DFT results

HBr/Si(100) at a coverage of 6.8 HBr per nm² (starting from the clean p(2×2) buckled-dimer surface), recoil ejection of H from the surface, one trajectory with 4.032 eV imparted along the outward normal to H lying 1.61 Å below the uppermost atom and held to the surface by 1 H-Si bond, 1.18 nm² surface cell at 0 K
functional: r2SCAN molecular dynamics
normal component of the H kinetic energy after 1.96 fs: 3.74 eV
normal component of the H kinetic energy after 4.07 fs: 2.87 eV
normal component of the H kinetic energy after 6.18 fs: 1.68 eV
normal component of the H kinetic energy after 9.93 fs: 0.56 eV
normal component of the H kinetic energy after 16.17 fs: 0.25 eV
normal component of the H kinetic energy after 24.35 fs: 0.22 eV